compound; symmetry; method; remark; formation energy [eV per atom]
Ba2CdF6; P-3m1; mBEEF; -; -3.55
hexagonal MnPtGa; P63/mmc; PET-OMat-S (machine-learned potential); -; -0.45
ThSe2Cl2; C2/m; r2SCAN+D3(BJ); -; -1.90
CsSnTeS2; P1; r2SCAN+SOC; -; -0.74
Ni6FeSb; Cmmm; PBEsol; -; -0.08
CuNCO; Cmcm; rVV10; -; 0.25
TlHCl2; R-3m; PET-MAD-S 1.6 (machine-learned potential); -; -0.85
Ca4Po3Te; Pm-3m; PET-MAD-S 1.6 (machine-learned potential); -; -1.70
ordered ZrIn0.5Al0.5; I-4m2; r2SCAN; -; -0.40
LaCuAl6; P4/mmm; LDA; -; -0.30
TiMo4Al3; I4/mmm; LDA; doubtful: it includes the strain energy of another functional's geometry; -0.12
K2HfCl4Br2; I4/m; r2SCAN+D3(BJ)-ATM; -; -2.22